First-principles data

* titanium-doped ZrO2 in the polar Pca2_1 phase, Ti on 6.25% of cation sites, (111) film at -3% biaxial strain, one quasi-random Zr30Ti2O64 cell, uniform polarization reversal with oxygen crossing the cation planes, through Pbcm: r2SCAN+rVV10 volume per cation site (at the transition state) 31.90 Å³, calculated band gap (at the transition state) 3.60 eV
* Be:Hf0.5Zr0.5O2 in the antipolar Pbca phase, 6.25 cation% Be, with compensating V_O on 3.12% of O sites, stress-free, one quasi-random Hf15Zr15Be2O62 cell: r2SCAN+rVV10 volume per cation site 33.25 Å³
* titanium-doped HfO2 in the polar Pca2_1 phase, Ti on 18.8% of cation sites, stress-free, one quasi-random Hf26Ti6O64 cell: r2SCAN+rVV10 volume per cation site 32.31 Å³, mean polar displacement of the anions from their fluorite sites 0.274 Å
* polar o-phase (Pca21) Hf0.5Zr0.5O2 containing uncompensated O vacancies at a site concentration of 4.69%, stress-free, one quasi-random Hf16Zr16O61 cell: r2SCAN+rVV10 volume per cation site 33.28 Å³, mean polar displacement of the anions from their fluorite sites 0.314 Å
* wurtzite Ga0.75Sc0.25N with 16.7% In on the cation sublattice, stress-free, one quasi-random Ga28Sc12In8N48 cell, uniform polarization reversal through the layered hexagonal structure: r2SCAN+rVV10 volume per cation site (at the transition state) 24.33 Å³, c/a ratio (at the transition state) 1.331, calculated band gap (at the transition state) 1.66 eV
* antipolar orthorhombic (Pbca) Hf0.5Zr0.5O2 with Ga on 18.8% of the cation sites and compensating vacancies on 4.69% of the O sites, stress-free, one quasi-random Hf13Zr13Ga6O61 cell: r2SCAN+rVV10 volume per cation site 32.61 Å³
* Er-doped tetragonal (P42/nmc) HfO2 with Er on 6.25% of cation sites and compensating vacancies on 1.56% of O sites, clamped to the polar phase's (111) plane at +2% biaxial strain, in its own lowest orientation, one quasi-random Hf30Er2O63 cell: r2SCAN+rVV10 (remark: the tetragonal cell is distorted, and is tetragonal only on average) volume per cation site 33.71 Å³, mean in-plane stress (positive if tensile) 2.2 GPa
* ZrO2 (polar orthorhombic Pca2₁) doped with Ni on 6.25% of the cation sublattice and charge-balanced by vacancies on 3.12% of O sites, stress-free, one quasi-random Zr30Ni2O62 cell: r2SCAN+rVV10 volume per cation site 33.80 Å³, mean polar displacement of the anions from their fluorite sites 0.232 Å, net spin moment of the cell (from a start with parallel spins) 4 μB
* Ge-substituted Al0.67Sc0.33N in the zinc blende structure, 12.5% of cation sites, charge-balanced by empty cation sites (4.17% of cation sites), stress-free, one quasi-random Al24Sc16Ge6N48 cell: r2SCAN+rVV10 volume per cation site 23.55 Å³
* wurtzite AlN alloyed with Zn and Si at 8.33% and 8.33% of the cation sites, respectively, (0001) film at +3% biaxial strain, one quasi-random Al40Zn4Si4N48 cell, uniform polarization reversal through the layered hexagonal structure: r2SCAN+rVV10 volume per cation site (at the transition state) 18.97 Å³, c/a ratio (at the transition state) 1.345, calculated band gap (at the transition state) 3.68 eV
* wurtzite GaN with 33.3% In on the cation sublattice, (0001) film at +3% biaxial strain, one quasi-random Ga32In16N48 cell, lowest unconstrained path found for polarization reversal in 48 formula units: r2SCAN+rVV10 volume per cation site (at the transition state) 26.56 Å³, c/a ratio (at the transition state) 1.569, calculated band gap (at the transition state) 0.97 eV
* wurtzite AlN with B on 16.7% of the cation sites, with the dopants confined to every second basal plane, stress-free, Al40B8N48 cell, lowest unconstrained path found for polarization reversal in 48 formula units: r2SCAN+rVV10 volume per cation site (at the transition state) 19.93 Å³, c/a ratio (at the transition state) 1.612, calculated band gap (at the transition state) 4.16 eV
* antipolar orthorhombic (Pbca) Hf0.5Zr0.5O2 with Gd on 6.25% of the cation sites and compensating vacancies on 1.56% of the O sites, clamped to the polar phase's (111) plane at +3% biaxial strain, in its own lowest orientation, one quasi-random Hf15Zr15Gd2O63 cell: r2SCAN+rVV10 volume per cation site 34.86 Å³, mean in-plane stress (positive if tensile) 8.8 GPa
* layered hexagonal (held flat) AlN with Ca on 25% of the cation sites and Hf on 25% of the cation sites, stress-free, one quasi-random Al24Ca12Hf12N48 cell: r2SCAN+rVV10 volume per cation site 24.85 Å³, c/a ratio 1.254
* polar orthorhombic (Pca21) ZrO2 with Ti on 6.25% of the cation sites, stress-free, one quasi-random Zr30Ti2O64 cell, uniform polarization reversal with the polar and spacer layers swapping roles: r2SCAN+rVV10 (remark: the band's highest image may be no saddle; another path to the same state is lower) volume per cation site (at the transition state) 36.38 Å³, calculated band gap (at the transition state) 3.95 eV
* cation-codoped polar orthorhombic ZrO2 containing Y (6.25% of cation sites) and Nb (6.25% of cation sites), stress-free, one quasi-random Zr28Y2Nb2O64 cell, uniform polarization reversal with the polar and spacer layers swapping roles: r2SCAN+rVV10 volume per cation site (at the transition state) 34.19 Å³, calculated band gap (at the transition state) 3.65 eV
* tetragonal (P42/nmc) Hf0.5Zr0.5O2 with La on 12.5% of the cation sites and compensating vacancies on 3.12% of the O sites, clamped to the polar phase's (001) plane at -2% biaxial strain, in its own lowest orientation, one quasi-random Hf14Zr14La4O62 cell: r2SCAN+rVV10 (remark: the tetragonal cell is distorted, and is tetragonal only on average) volume per cation site 33.92 Å³, mean in-plane stress (positive if tensile) -6.4 GPa
* cation-codoped polar orthorhombic HfO2 containing Ca (6.25% of cation sites) and Mo (6.25% of cation sites), stress-free, one quasi-random Hf28Ca2Mo2O64 cell: r2SCAN+rVV10 volume per cation site 33.28 Å³, mean polar displacement of the anions from their fluorite sites 0.280 Å
* cation-codoped polar orthorhombic ZrO2 containing Sc (12.5% of cation sites) and Ta (12.5% of cation sites), stress-free, one quasi-random Zr24Sc4Ta4O64 cell: r2SCAN+rVV10 volume per cation site 33.32 Å³, mean polar displacement of the anions from their fluorite sites 0.286 Å
* cerium-doped ZrO2 in the polar Pca2_1 phase, Ce on 6.25% of cation sites, clamped to the polar phase's (001) plane at 0% biaxial strain, in its own lowest orientation, one quasi-random Zr30Ce2O64 cell: r2SCAN+rVV10 volume per cation site 34.38 Å³, mean in-plane stress (positive if tensile) 0.0 GPa
* ZrO2 (polar orthorhombic Pca2₁) doped with Ga on 12.5% of the cation sublattice and charge-balanced by vacancies on 3.12% of O sites, stress-free, one quasi-random Zr28Ga4O62 cell, lowest unconstrained path found for polarization reversal in 32 formula units: r2SCAN+rVV10 (remark: the polar phase is strongly distorted; the saddle is unconfirmed) volume per cation site (at the transition state) 33.24 Å³, calculated band gap (at the transition state) 4.07 eV
* polar o-ZrO2 co-doped with cation-site Y (12.5%) and anion-site F (6.25%), stress-free, one quasi-random Zr28Y4O60F4 cell, uniform polarization reversal through the tetragonal structure: r2SCAN+rVV10 (remark: the tetragonal structure is distorted) volume per cation site (at the transition state) 34.73 Å³, calculated band gap (at the transition state) 4.49 eV
* ZrO2 in the polar orthorhombic Pca2_1 structure with La replacing 3.12% and Al replacing 3.12% of the cations, charge-balanced by vacancies on 1.56% of the O sites, stress-free, one quasi-random Zr30LaAlO63 cell, uniform polarization reversal with oxygen crossing the cation planes, through Pbcm: r2SCAN+rVV10 volume per cation site (at the transition state) 33.23 Å³, calculated band gap (at the transition state) 3.83 eV
* zinc-blende-type AlN alloyed with Sr and Sn at cation fractions of 16.7% and 16.7%, respectively, stress-free, one quasi-random Al32Sr8Sn8N48 cell: r2SCAN+rVV10 volume per cation site 25.01 Å³